First-principles data

crystal	space group	system	functional	remark	result
C10H18CaO5	P-1	holes	r2SCAN + SOC	The holes are so heavy that they may hop rather than move in bands, which the calculation assumes	thermopower at 600 K for a doping level of 1e+18 cm⁻³ 873 μV K⁻¹; thermopower at 600 K for a doping level of 1e+19 cm⁻³ 674 μV K⁻¹; thermopower at 600 K for a doping level of 1e+20 cm⁻³ 476 μV K⁻¹; thermopower at 600 K for a doping level of 1e+21 cm⁻³ 275 μV K⁻¹
Zn₂Ag₂TeO₆	C2/m, No. 12	-	r2SCAN meta-GGA	-	mean vibrational wavenumber of the Ag sublattice 103 1/cm; mean vibrational wavenumber of the Zn sublattice 172 1/cm; mean vibrational wavenumber of the Te sublattice 249 1/cm; mean vibrational wavenumber of the O sublattice 449 1/cm
Zr₆Ba₂BCl₁₇	I4/m, No. 87	temp. 600 K	r2SCAN+rVV10	-	median free path of the heat carriers 6.3 nm; thermal-conductivity-weighted median phonon group velocity 1.6 km s⁻¹; median lifetime of the phonons responsible for heat conduction 3.9 ps
AlMo₂ScC₂	P6₃/mmc, No. 194	-	r2SCAN meta-GGA	-	total e–ph coupling constant 0.61; relative contribution of the three lowest phonon branches to λ 23 %; superconducting transition temperature 3.7 K; anisotropic Tc 4.3 K; critical temperature Tc estimated with McMillan's equation 4.6 K; Allen–Dynes Tc 4.7 K
stannous monofluorophosphate	P2₁/c, No. 14	-	r2SCAN+rVV10	-	vibrational contribution to the free energy at 50 K 81 meV/atom; vibrational contribution to the free energy at 100 K 78 meV/atom; vibrational contribution to the free energy at 200 K 66 meV/atom; vibrational contribution to the free energy at 298 K 47 meV/atom; vibrational contribution to the free energy at 600 K -44 meV/atom; vibrational contribution to the free energy at 1000 K -217 meV/atom
TiPaI₆	P3̄1m, No. 162	-	r2SCAN+U+rVV10	-	one-dimensional rms displacement of Pa atoms at 298 K 0.143 Å; one-dimensional rms displacement of Ti atoms at 298 K 0.147 Å; one-dimensional rms displacement of I atoms at 298 K 0.170 Å
Na₂K₄TeO₆	P2₁/c, No. 14	-	r2SCAN meta-GGA	without LO-TO splitting	highest-frequency Γ mode without LO–TO splitting 622 1/cm
Sb₁₀Se₃	R3̄m, No. 166	-	r2SCAN+rVV10	-	dω_max/dP 0.3 cm-1/GPa; mode Grüneisen parameter γ of the highest optical phonon 0.06; minimum mode Grüneisen parameter for frequencies at or above 50 cm-1 -0.7; B 33 GPa
FeSbS	P21/c	at 600 K	r2SCAN meta-GGA	-	median free path of the heat carriers 52 nm; thermal-conductivity-weighted median phonon group velocity 3.4 km s⁻¹; median lifetime of the phonons responsible for heat conduction 14 ps
Hf3GeO8	I-42m	electrons	HSE06 + SOC	-	maximum S²σ/τ at 300 K 26 ×10¹⁰ W/(m K² s); maximum S²σ/τ at 600 K 52 ×10¹⁰ W/(m K² s); maximum S²σ/τ at 900 K 60 ×10¹⁰ W/(m K² s)
MnSbO	P4/nmm	-	r2SCAN+rVV10	has imaginary modes	wavenumber of the most imaginary phonon mode -45 1/cm; highest phonon frequency ω_max 535 1/cm
C₉H₆O₇Sr	P1̄, No. 2	electrons in the conduction band	r2SCAN + SOC	The electrons are so heavy that they may hop rather than move in bands, which the calculation assumes	thermopower at 900 K for a doping level of 1e+18 cm⁻³ -731 μV K⁻¹; thermopower at 900 K for a doping level of 1e+19 cm⁻³ -532 μV K⁻¹; thermopower at 900 K for a doping level of 1e+20 cm⁻³ -333 μV K⁻¹; thermopower at 900 K for a doping level of 1e+21 cm⁻³ -123 μV K⁻¹
Mo₂MgO₄	Fd3̄m, No. 227	temp. 600 K	r2SCAN+U	-	frequency below which phonons contribute 50% of κL in 100 nm grains 88 1/cm; frequency below which phonons contribute 90% of κL in 100 nm grains 198 1/cm
SnCs₂As₂O₆	P3̄m1, No. 164	temp. 600 K	r2SCAN meta-GGA	-	frequency below which phonons contribute 50% of κL in 100 nm grains 103 1/cm; frequency below which phonons contribute 90% of κL in 100 nm grains 415 1/cm
Cu2ZnGeSe4	I-4	-	r2SCAN + SOC	The undoped crystal's own electrons and holes change the coefficient by 10 μV/K or more up to 10¹⁹ per cm³ at 600 K and up to 10²⁰ at 900 K, and the second set's often at heavier doping and lower temperature too. Those values, of which some even have their sign reversed, hang on the gap, and on giving electrons and holes the same relaxation time. r2SCAN usually makes a gap too narrow. HSE06 gives these bands a gap of 0.99 eV	intrinsic carrier concentration at 300 K 1.2e+16 cm⁻³; intrinsic carrier concentration at 600 K 8.4e+17 cm⁻³; intrinsic carrier concentration at 900 K 6.6e+18 cm⁻³
Pd3B	Pnma	Pd 3d core level, reference: palladium, in space group 225	r2SCAN meta-GGA	-	Fermi-referenced EB 336.13 eV; core-level shift 1.05 eV; core-level binding energy shift due to initial-state effects 0.51 eV; final-state contribution to the core-level shift 0.53 eV
SnTiO₄	I4₁md, No. 109	-	r2SCAN meta-GGA	-	formation energy per atom -2.55 eV atom⁻¹
Cu₂GeO₃	Imm2, No. 44	hole transport	r2SCAN + SOC	The undoped crystal's own electrons and holes change the coefficient by 10 μV/K or more up to 10²⁰ per cm³ at 300 K, up to 10²¹ at 600 K and up to 10²¹ at 900 K, and the second set's often at heavier doping and lower temperature too. Those values, of which some even have their sign reversed, hang on the gap, and on giving electrons and holes the same relaxation time. r2SCAN can close a real gap. HSE06 gives these bands a gap of 1.30 eV	maximum S²σ/τ at 300 K 8.3 ×10¹⁰ W/(m K² s); maximum S²σ/τ at 600 K 13 ×10¹⁰ W/(m K² s); maximum S²σ/τ at 900 K 4.3 ×10¹⁰ W/(m K² s)
Pb₂Te₃	C2/c, No. 15	-	r2SCAN + SOC	The undoped crystal's own electrons and holes change the coefficient by 10 μV/K or more up to 10¹⁸ per cm³ at 300 K, up to 10¹⁹ at 600 K and up to 10²⁰ at 900 K, and the second set's often at heavier doping and lower temperature too. Those values hang on the gap, and on giving electrons and holes the same relaxation time. r2SCAN usually makes a gap too narrow. HSE06 gives these bands a gap of 0.42 eV	S_undoped(300 K) with DOS scattering -142 μV K⁻¹; S_undoped(600 K) with DOS scattering -94 μV K⁻¹; S_undoped(900 K) with DOS scattering -52 μV K⁻¹
SrMo₂O₁₂As₂	P2₁/c, No. 14	-	r2SCAN meta-GGA	-	energy above the convex hull 23 meV/atom; E_coh per atom 5.09 eV atom⁻¹; D_calc 4.33 g/cm³
C₁₂H₈Cl₂MnN₄	P2₁/c, No. 14	-	r2SCAN+rVV10 and HSE06	-	highest LO frequency of the IR-active modes 3218 1/cm
B20 AlPt	-	-	r2SCAN + SOC	The undoped crystal's own electrons and holes change the coefficient by 10 μV/K or more up to 10²¹ per cm³ at 300 K, up to 10²¹ at 600 K and up to 10²¹ at 900 K, and the second set's often at heavier doping and lower temperature too. Those values hang on the overlap, and on giving electrons and holes the same relaxation time. HSE06 gives these bands no gap	S_undoped(300 K) with DOS scattering -32 μV K⁻¹; S_undoped(600 K) with DOS scattering -41 μV K⁻¹; S_undoped(900 K) with DOS scattering -47 μV K⁻¹
GaTi₂N	P6₃/mmc, No. 194	-	r2SCAN meta-GGA	without LO-TO splitting	highest-frequency Γ mode without LO–TO splitting 600 1/cm
Ga(IO3)3	P63	electrons	HSE06 + SOC	-	thermopower at 300 K for a doping level of 1e+18 cm⁻³ -580 μV K⁻¹; thermopower at 300 K for a doping level of 1e+19 cm⁻³ -385 μV K⁻¹; thermopower at 300 K for a doping level of 1e+20 cm⁻³ -208 μV K⁻¹; thermopower at 300 K for a doping level of 1e+21 cm⁻³ -42 μV K⁻¹
ZnS2	Pa-3	-	r2SCAN meta-GGA	-	vibrational contribution to the free energy at 50 K 39 meV/atom; vibrational contribution to the free energy at 100 K 36 meV/atom; vibrational contribution to the free energy at 200 K 21 meV/atom; vibrational contribution to the free energy at 298 K -5 meV/atom; vibrational contribution to the free energy at 600 K -126 meV/atom; vibrational contribution to the free energy at 1000 K -344 meV/atom
PbCrO₄B	Pnma, No. 62	temp. 600 K	r2SCAN+U	-	a-axis lattice thermal conductivity 2.3 W/mK; lattice thermal conductivity along the b axis 4.7 W/mK; c-axis phonon thermal conductivity kph 3.3 W/mK
VAgK₂Se₄	Fddd, No. 70	-	r2SCAN+rVV10 and r2SCAN	-	average longitudinal optical (LO) phonon energy 17 meV
BaMn2(P2O7)2	P-1	Ba 3d5/2 core level	HSE06 hybrid DFT	-	electron binding energy with the valence band edge Ev taken as zero 774.01 eV
In₂ZnTe₂Se₂	P1, No. 1	temp. 600 K	r2SCAN+rVV10	-	lattice thermal conductivity 2.0 W/mK; kL (no isotope scattering) 2.0 W/mK; κph with boundary scattering for 100 nm grains 1.4 W/mK; lattice thermal diffusivity 1.5 mm²/s; volumetric heat capacity at constant volume 1.36 MJ/(m³ K); anharmonic phonon linewidth as a percentage of phonon frequency (weighted by heat capacity) 2.7
MgHgZn2Se4	I-42m	-	r2SCAN meta-GGA	-	Kurtz–Perry effective second-harmonic generation coefficient dKP 27.3 pm/V; max. d_SHG (all polarizations parallel) 37.3 pm/V; Miller's delta 0.165 pm/V
briartite (FeCu₂GeS₄)	-	-	r2SCAN meta-GGA	without LO-TO splitting	highest-frequency Γ mode without LO–TO splitting 360 1/cm
HgCu₂SiSe₂S₂	Fmm2, No. 42	-	r2SCAN meta-GGA	-	energy above the convex hull 23 meV/atom; E_coh per atom 3.40 eV atom⁻¹; D_calc 5.76 g/cm³; SOC-corrected formation energy -0.420 eV atom⁻¹